Calculated properties

Zn3Mg3As4 in Cm by r²SCAN → electron occupation of the 3d subshell per zinc atom 10, mean energy of the filled zinc 3d states measured from the valence band edge -7.21 eV, electron occupation of the 4s subshell per arsenic atom 1.8, mean energy of the filled arsenic 4s states measured from the valence band edge -10.89 eV, electron occupation of the 4p subshell per arsenic atom 4.9, mean energy of the filled arsenic 4p states measured from the valence band edge -2.56 eV
Ba2IrN in I-42d by r2SCAN+rVV10 → electron occupation of the 5p subshell per barium atom 5.9, band center ε_5p − EF of occupied Ba states -13.90 eV, electron occupation of the 5d subshell per iridium atom 7.8, band center ε_5d − EF of occupied Ir states -2.92 eV, electron occupation of the 2p subshell per nitrogen atom 4.2, band center ε_2p − EF of occupied N states -4.75 eV